compound & space group & system & theory & remark & result & expt. \\
\hline
tetragonal Ir$_{5}$Ag & P4/mmm & - & PET-OMAD-S (machine-learned potential) & - & lowest optical phonon at the zone centre (negative if imaginary) 67.63 cm⁻¹ & - \\
tetragonal InAlB$_{2}$As$_{4}$ & I$\bar{4}$2m & - & MACE-MPA-0 (machine-learned potential) & - & lowest optical phonon at the zone centre (negative if imaginary) 82.61 cm⁻¹ & - \\
Hf2Co6B & Fm-3m & - & GGA-PBEsol & - & lowest optical phonon at the zone centre (negative if imaginary) 95.18 cm⁻¹ & - \\
monoclinic C$_{4}$H$_{21}$NO$_{6}$ & P2$_{1}$/m & at 2 GPa & r2SCAN+D3(BJ) & - & lowest optical phonon at the zone centre (negative if imaginary) 38.89 cm⁻¹ & - \\
tetragonal MnPt$_{14}$Sn & P4/mmm & - & GGA-PBEsol & - & lowest optical phonon at the zone centre (negative if imaginary) 68.82 cm⁻¹ & - \\
trigonal K$_{2}$PdNiH$_{6}$ & P$\bar{3}$m1 & - & GGA-PBEsol & - & lowest optical phonon at the zone centre (negative if imaginary) 60.47 cm⁻¹ & - \\
rhombohedral LiAl$_{2}$NbO$_{6}$ & R3 & - & GGA-PBEsol & - & lowest optical phonon at the zone centre (negative if imaginary) 227.7 cm⁻¹; mean electronic relative permittivity 4.207; long-wavelength refractive index (mean over directions) 2.051; birefringence (extraordinary less ordinary index) -0.100 & - \\
rhombohedral Co$_{4}$Ag & R$\bar{3}$m & - & MACE-MPA-0 (machine-learned potential) & - & lowest optical phonon at the zone centre (negative if imaginary) 55.98 cm⁻¹ & - \\
γ-TiAl & P4/mmm & uniaxially strained by +0.75% along [110] & GGA-PBEsol & - & lowest optical phonon at the zone centre (negative if imaginary) 268.4 cm⁻¹ & - \\
trigonal Cu$_{7}$Au$_{2}$ & P$\bar{3}$1m & - & GGA-PBEsol & - & lowest optical phonon at the zone centre (negative if imaginary) 59.72 cm⁻¹ & - \\
monoclinic C$_{3}$H$_{5}$N$_{3}$O$_{4}$ & Cc & at 1.5 GPa & PET-MAD-S 1.6+D3(BJ) (machine-learned potential) & - & lowest optical phonon at the zone centre (negative if imaginary) 67.77 cm⁻¹ & - \\
trigonal W$_{4}$Nb$_{5}$ & P$\bar{3}$m1 & - & GGA-PBEsol & - & lowest optical phonon at the zone centre (negative if imaginary) 109.6 cm⁻¹ & - \\
Y6IrS12 & R-3 & - & MACE-MPA-0 (machine-learned potential) & - & lowest optical phonon at the zone centre (negative if imaginary) 40.85 cm⁻¹ & - \\
triclinic C$_{16}$H$_{10}$O$_{4}$S$_{10}$ & P$\bar{1}$ & at 2 GPa & PET-MAD-S 1.6+D3(BJ) (machine-learned potential) & - & lowest optical phonon at the zone centre (negative if imaginary) 36.70 cm⁻¹ & - \\
tetragonal UCoGa$_{5}$ & P4/mmm & - & PET-OMat-S (machine-learned potential) & - & lowest optical phonon at the zone centre (negative if imaginary) 98.45 cm⁻¹ & - \\
orthorhombic Ga$_{4}$AlInN$_{6}$ & Cmmm & uniaxially strained by +1.6% along [001], zero transverse strain & GFN1-xTB (tight binding) & - & lowest optical phonon at the zone centre (negative if imaginary) -103.5 cm⁻¹ & - \\
cubic Ni$_{7}$Si & Fm$\bar{3}$m & - & SevenNet-l3i5 (machine-learned potential) & - & lowest optical phonon at the zone centre (negative if imaginary) 55.44 cm⁻¹ & - \\
trigonal Pt$_{2}$TeSe$_{6}$ & P$\bar{3}$1m & - & GGA-PBEsol & doubtful: differences from other cells or methods may come from unequal k-meshes, smearings or other settings & lowest optical phonon at the zone centre (negative if imaginary) 46.69 cm⁻¹ & - \\
tetragonal Y$_{2}$NiGa & P4/mmm & - & MACE-MPA-0 (machine-learned potential) & - & lowest optical phonon at the zone centre (negative if imaginary) 83.67 cm⁻¹ & - \\
Pd8InSn2 & C2/m & - & GGA-PBEsol & - & lowest optical phonon at the zone centre (negative if imaginary) 69.20 cm⁻¹ & - \\
orthorhombic Sc$_{4}$Ga$_{3}$Ge & Pmm2 & - & MACE-MPA-0 (machine-learned potential) & - & lowest optical phonon at the zone centre (negative if imaginary) 62.86 cm⁻¹ & - \\
Zr2NbMo3 & R-3m & - & PET-MAD-S 1.6 (machine-learned potential) & - & lowest optical phonon at the zone centre (negative if imaginary) 145.6 cm⁻¹ & - \\
triclinic AgHg$_{2}$ScSe$_{2}$S$_{2}$ & P1 & - & PET-OMAD-S (machine-learned potential) & - & lowest optical phonon at the zone centre (negative if imaginary) 15.25 cm⁻¹ & - \\
tetragonal Li$_{2}$CuAsS$_{4}$ & I$\bar{4}$2m & - & MACE-MPA-0 (machine-learned potential) & - & lowest optical phonon at the zone centre (negative if imaginary) 94.73 cm⁻¹ & - \\
Hf2CoPd3Ge3 & Amm2 & - & SevenNet-l3i5 (machine-learned potential) & doubtful: it relaxed to a cell whose proportions differ from the given one's by over 8% & lowest optical phonon at the zone centre (negative if imaginary) 38.84 cm⁻¹ & - \\
Na3BiAs6Se12 & P-3 & - & PET-OMat-S (machine-learned potential) & - & lowest optical phonon at the zone centre (negative if imaginary) 11.80 cm⁻¹ & - \\
villiaumite (NaF) & - & +1.6% biaxial strain parallel to (001), zero out-of-plane strain & GGA-PBEsol & - & lowest optical phonon at the zone centre (negative if imaginary) 215.2 cm⁻¹; mean electronic relative permittivity 1.876; long-wavelength refractive index (mean over directions) 1.370; birefringence (extraordinary less ordinary index) -0.003 & unstrained NaF (Fm-3m): electronic permittivity 1.74, refractive index 1.34 \\
orthorhombic SbInO$_{3}$ & Pnma & - & GGA-PBEsol & - & lowest optical phonon at the zone centre (negative if imaginary) 80.60 cm⁻¹ & - \\
tetragonal SrPbCr$_{2}$O$_{8}$ & I$\bar{4}$m2 & - & CAM-B3LYP+SOC & - & lowest optical phonon at the zone centre (negative if imaginary) 57.24 cm⁻¹ & - \\
trigonal Ti$_{3}$MoCo$_{2}$ & P$\bar{3}$m1 & - & MACE-MPA-0 (machine-learned potential) & - & lowest optical phonon at the zone centre (negative if imaginary) 96.35 cm⁻¹ & - \\
Sc3Cu2Si4 & C2/m & - & SevenNet-l3i5 (machine-learned potential) & - & lowest optical phonon at the zone centre (negative if imaginary) 78.17 cm⁻¹ & - \\
tetragonal KPb$_{2}$F$_{5}$ & I4/mmm & - & rev-vdW-DF2 & - & lowest optical phonon at the zone centre (negative if imaginary) 43.51 cm⁻¹ & - \\